First-principles data

BiInS2 (R-3m); r²SCAN+rVV10; daylight through a 10 nm film 43 %; width of hyperbolic range 1.27 eV; mean interband ε2 from 800 to 2500 nm 0.10
Ca3In2Ga3 (Cmcm); DFT-r2SCAN; mean Bader charge (Ca) 1.35 e; mean Bader charge (In) -0.60 e; mean Bader charge (Ga) -0.95 e
Sc5CrRu6 (Immm); DFT-r2SCAN (remark: metallic, and in good metals electrons carry most of the heat); bulk over shear modulus 2.25; longitudinal sound speed 5.70 km/s; transverse sound speed 3.01 km/s; mean sound speed 3.36 km/s; Debye temperature 400 K; minimum lattice thermal conductivity 1.0 W/(m K)
Na2Tl3InBr6 (C2/m); r²SCAN+rVV10; quadrupole coupling size (In) 59.5 MHz; highest NQR line (In) 9.80 MHz